DFT results

According to rev-vdW-DF2, Ti(CH3)Cl2 adsorbate on Al-terminated γ-TiAl (110) has a q_Bader(ads) of -1.11 e, a work function shift on adsorption at 1 adsorbate per 1.37 nm² of 0.11 eV and a highest harmonic vibrational frequency of the adsorbate of 3002 cm⁻¹.
According to transition-state theory on PBEsol with r2SCAN+rVV10's prefactor, one adsorbed Ir atom at an A-type step (square microfacet) of Ir(111) with an alternating Ir–Ag step edge (remark: the same calculation in r2SCAN+rVV10 missed its lab check on barriers; the adatom is metastable, as it's lower once it enters or rearranges the surface; the added element's arrangement is assumed) has a Γ_hop per path on the terrace at 25 °C of 63 s⁻¹, a Γ_hop per path on the terrace at 100 °C of 8900 s⁻¹, a Γ_hop per path on the terrace at 250 °C of 2.5e+06 s⁻¹ and a Γ_hop per path on the terrace at 400 °C of 5.8e+07 s⁻¹.
At the rev-vdW-DF2 level, Ti in place of one Si atom in the top plane of the Si-terminated CoSi2(111) surface (Ti relaxes off the site) shows a height of the titanium atom over the uppermost atoms of the pristine surface of -2.04 angstrom, a Ti offset from the lattice site of 2.04 angstrom, a d_min(Ti–Si) of 2.45 angstrom, a d_min(Ti–Co) of 2.56 angstrom, a Bader charge of the titanium atom of 1.12 e and a largest atomic displacement in the host lattice of 0.26 angstrom.
At the DD-PBE0 on HSE06 geometries level, Mg incorporated on the Ti sublattice (Mg_Ti) in tetragonal SrTiO3 (charge -1, spin 1/2, about C1 symmetry, nucleus: O with 2 Ti at 1.90 to 2.06 Å and 4 Sr at 2.75 to 2.79 Å, 5.18 Å from the atom with the most spin) (remark: this charge is never the stable one; some of the distortion may be the host's own; the sign means little, as η is near 1) shows a ¹⁷O NQCC of -1.20 MHz.